DFT results

According to r²SCAN, an O atom (bonded to 3 Ga; 3.33 Å from the defect) at interstitial H (charge +1; as a hydroxyl; nearest metals Ga at 2.5 Å, Ga at 2.6 Å, In at 2.8 Å, Ga at 2.8 Å and In at 2.9 Å) in amorphous In-Ga oxide (In:Ga = 1:5) (remark: such values missed their lab check; a learned potential made the glass) has an oxygen-17 quadrupolar coupling C_Q of 5.63 MHz and a η$_{Q}$ of 0.74. According to HSE06 on r2SCAN geometries, an O atom (bonded to 2 In and 1 Ga; 2.69 Å from the defect) at an O vacancy with one H 4.0 Å away (charge -1; as H on metal; the missing O was bonded to 1 In, 1 Ga and 1 Zn; the metals nearest to the vacant site are Ga at 1.4 Å, In at 1.7 Å, Zn at 2.2 Å, Zn at 3.3 Å and In at 3.5 Å) in a-InGaZnO$_{4}$ (remark: such values missed their lab check; a learned potential made the glass; metals trap two of the electrons, and in HSE06 such forms are almost never as stable as charge +1; the sign means little, as η is near 1) has an oxygen-17 quadrupolar coupling C_Q of 4.89 MHz.